Calculated properties

crystal  symmetry  system  theory  remark  result  observed
rhombohedral AgNaSn2I6  R3, No. 146  -  HSE06  -  cell volume per atom 40.5 Å³/atom  -
tetragonal TaRu2Cu  I-4m2, No. 119  -  HSE06  -  ΔH_f -0.07 eV per atom  -
orthorhombic AlB2P2As  Imm2, No. 44  -  rSCAN  -  ΔH_f -0.25 eV per atom  -
CoSi  Immm  on the lattice of RuSi  HSE06  -  calculated E_g 0.00 eV  -
monoclinic HfS3  P21/m, No. 11  -  r2SCAN+D3(BJ)  without LO-TO splitting  ω_max(Γ) 534 cm-1  highest zone-centre phonon = 525 cm⁻¹ (ZrSe3 type, Bu mode, S-S pair stretch, infrared transmission)
cubic In4N3P  P-43m, No. 215  -  PBEsol  -  lowest optical phonon frequency at Γ (imaginary shown as negative) 92.67 cm-1; isotropic average of the lattice thermal conductivity tensor at room temperature 30.55 W m⁻¹ K⁻¹; mean κ_lat of the monoisotopic crystal at room temperature 30.65 W m⁻¹ K⁻¹  -
tetragonal ZrPd2Au  I4/mmm, No. 139  under an applied pressure of 20 GPa  PET-OMat-S (machine-learned potential)  -  cell volume per atom 15.5 Å³/atom  -
Hf2Co4AgAu  I4/mmm  -  rSCAN  doubtful: it includes the strain energy of another functional's geometry  ΔH_f -0.11 eV per atom  -
La4NAsSb2  P2/m  -  HISS+SOC  -  calculated E_g 0.00 eV  -
rhombohedral LaYSbTe  R3m, No. 160  -  LDA (VWN)  -  near-Fermi-level density of states (DOS, window half-width ≈ 0.2 eV) 0.459 states/eV per atom; mean magnitude of the group velocity on the Fermi surface 5.750 10⁵ m/s  -
tetragonal SrZnSi3  I4mm, No. 107  -  OFR2  -  ΔH_f -0.19 eV per atom  -
orthorhombic Ti3TaNb2W3Al3  Imm2, No. 44  -  PET-OMat-S+D3(BJ) (machine-learned potential)  -  cell volume per atom 16.0 Å³/atom  -
perovskite Ti3AlC  -  +2.4% (001) biaxial strain  PET-MAD-S 1.6 (machine-learned potential)  without LO-TO splitting  ω_max(Γ) 706 cm-1  -
Cu2HgSiSTe2Se  Cm  +2.4% shear strain between [001] and [010]  PBEsol  -  lowest optical phonon frequency at Γ (imaginary shown as negative) 23.01 cm-1  -
hexagonal MnSi2  P6422, No. 181  -  PET-OMat-S (machine-learned potential)  -  isotropic shear modulus μ (Hill approximation) 33.56 GPa; E_Hill 95.10 GPa; elastic stiffness c11 318.5 GPa; elastic stiffness c12 125.9 GPa; elastic stiffness c13 129.8 GPa; elastic stiffness c33 309.4 GPa  -
cubic Ti4BN3  Pm-3m, No. 221  in the Zr4BN3 lattice  v2-sregTM  -  near-Fermi-level density of states (DOS, window half-width ≈ 0.2 eV) 0.488 states/eV per atom  -
Mo5RhAl2  P-4m2  -  SevenNet-0 (machine-learned potential)  -  lowest optical phonon frequency at Γ (imaginary shown as negative) 99.25 cm-1  -
LaLuV2O8  I-4m2  +0.5% biaxial strain in the (001) plane  rMS-RPBEl  -  strain energy per atom 0.226 meV/atom; ⟨σ_∥⟩ (tension positive) 0.955 GPa  -
orthorhombic Si2Ge3C  Imm2, No. 44  under an applied pressure of 20 GPa  GFN1-xTB (tight binding)  -  lowest optical phonon frequency at Γ (imaginary shown as negative) -52.21 cm-1  -
tetragonal Ti4Ni4In2SbP  I-4, No. 82  -  r2SCAN+rVV10  -  calculated smallest valence-to-conduction band gap at the same k-point 0.537 eV  -
orthorhombic WRh2  Immm, No. 71  -  LDA  -  calculated E_g 0.00 eV  -
tetragonal Al3Zn2Sn  P4/mmm, No. 123  -  PET-MAD-S 1.6 (machine-learned potential)  -  ΔH_f 0.15 eV per atom  -
cubic MgCu2Ga  Fm-3m, No. 225  -  PET-OMAD-S (machine-learned potential)  -  isotropic shear modulus μ (Hill approximation) 25.21 GPa; E_Hill 69.35 GPa; elastic stiffness c11 101.3 GPa; elastic stiffness c12 88.60 GPa; elastic stiffness c44 57.12 GPa; Poisson's ratio (Hill) 0.376  -
tetragonal La2MgO2  I4/mmm, No. 139  -  r2SCAN  -  ΔH_f -2.43 eV per atom  -